Computed values

| Crystal | Case | Functional | Remark | ¹⁷O quadrupole coupling constant (C_Q) [MHz] | Asymmetry parameter η of the electric field gradient tensor |
|---|---|---|---|---|---|
| amorphous InGaZnO4 of low density (4.75 g/cm³) | O atom (bonded to 2 In and 1 Zn; 3.25 Å from the defect) at interstitial H (charge -1; as a hydroxyl; nearest metals Ga at 2.4 Å, Zn at 2.7 Å, In at 2.7 Å, In at 2.9 Å and Ga at 2.9 Å) | r²SCAN | such values missed their lab check; a learned potential made the glass; it may ionize in a larger cell; metals trap two of the electrons, and in HSE06 such forms are almost never as stable as charge +1 | 5.05 | 0.44 |